Computed values

trigonal WV8Ta3 (P3m1)
functional: r²SCAN
ρλ figure of merit along the worst transport axis: 40.6 ×10⁻¹⁶ Ω m²